Calculated properties

crystal	space group	method	remark	highest-frequency Γ mode without LO–TO splitting [1/cm]
orthorhombic Ni2CuAl	Pmm2, #25	DFT (PBEsol)	without LO-TO splitting	320
tetragonal TiRhCoAl	P4mm, #99	PET-OMat-S (machine-learned potential)	without LO-TO splitting	369
InGaSeTe	P3m1	PBE+D3(BJ)	without LO-TO splitting	251
MnFeNi	P3m1	DFT (PBEsol)	without LO-TO splitting	344
trigonal AuCuSn2	P-3m1, #164	PET-MAD-S 1.6 (machine-learned potential)	without LO-TO splitting	204
trigonal HfTaNbC3	P3m1, #156	MACE-MPA-0 (machine-learned potential)	without LO-TO splitting	637
monoclinic MgCu2TiO4	C2/m, #12	DFT (PBE)	without LO-TO splitting	685
monoclinic HfPtS2Se2	Pm, #6	optB88-vdW	without LO-TO splitting	321
MgZn4SeTe4	Imm2	PET-OMat-S (machine-learned potential)	without LO-TO splitting	292
GaBP2	R3m	PET-OMat-S (machine-learned potential)	without LO-TO splitting	709
Sb4Se3Te3	C2/m	DFT (PBEsol)	without LO-TO splitting	186
orthorhombic PdNiSi	Amm2, #38	SevenNet-0 (machine-learned potential)	doubtful: it relaxed to a cell whose proportions differ from the given one's by over 8%; without LO-TO splitting	418
monoclinic In4Se3S	Cm, #8	PET-OMAD-S+D3(BJ) (machine-learned potential)	without LO-TO splitting	283
rhombohedral Ti4CrFe2Ni	R3m, #160	PET-OMat-S (machine-learned potential)	without LO-TO splitting	282
GeSi4C	Imm2	PET-OMat-S (machine-learned potential)	without LO-TO splitting	573
Pb3SSeTe	I4mm	SevenNet-l3i5 (machine-learned potential)	without LO-TO splitting	195
trigonal Ge3C	P3m1, #156	PET-OMat-S (machine-learned potential)	without LO-TO splitting	572
tetragonal LaSi2NbO8	I-4m2, #119	SevenNet-l3i5 (machine-learned potential)	without LO-TO splitting	1004
TiSnSe4	Imma	SevenNet-0 (machine-learned potential)	without LO-TO splitting	241
orthorhombic HgZn2Se3	Imm2, #44	PET-OMAD-S (machine-learned potential)	without LO-TO splitting	221
orthorhombic WMo2Si6	C222, #21	PET-OMAD-S (machine-learned potential)	without LO-TO splitting	409
tetragonal HfZrCN	P4/mmm, #123	PET-OMat-S (machine-learned potential)	without LO-TO splitting	540
monoclinic Pt4GeSi	C2/m, #12	PET-OMAD-S (machine-learned potential)	without LO-TO splitting	367
tetragonal PVO4	I-4, #82	DFT (PBE)	without LO-TO splitting	987